DFT results

We ran TASK on interstitial H near the interface of SiO2 on Si(001) (0.6 Å into the amorphous SiO2 from interface 1, bonded to 2 Si at charge +1, bonded to 1 Si at charge -1) (remark: one site in one model; a metastable level in HSE06; its rebonding leaves an atom further out short of a bond; its depth differs with its charge; the same calculation in HSE06 missed its lab check) and found that its ε(+1/0) − E_VBM, Si is 0.58 eV. We ran HISS on interstitial H near the interface of HfSiO4 on Si(001) (3.7 Å into the Si from interface 1, the upper (001) face of Si against HfSiO4, bonded to 2 Si at charge +1, bonded to 1 Si at charge -1) (remark: one site in one model; a metastable level in HSE06; its depth differs with its charge; the same calculation in HSE06 missed its lab check) and found that its ε(+1/0) − E_VBM, Si is 0.96 eV and its ε(0/-1) − E_VBM, Si is 0.22 eV. When B_i close to the Si(001)–Si4O5N2 boundary (0.5 Å into the amorphous Si4O5N2 from interface 2, bonded to 1 O + 2 Si at charge +1, bonded to 1 N + 1 O + 1 Si at charge -1) is calculated with HSE (remark: one site in one model; a metastable level; includes a wider rearrangement of the stack; this method missed its lab check), the ε(0/-1) − E_VBM, Si is 0.96 eV, the trap level depth E_c − E_t for the 0/-1 transition, relative to E_c of silicon is 0.17 eV, the thermodynamic charge-state transition energy (0/-1) measured from the valence band top of amorphous Si4O5N2 is 3.18 eV and the E_CBM(a-Si4O5N2) − ε(0/-1) is 2.82 eV.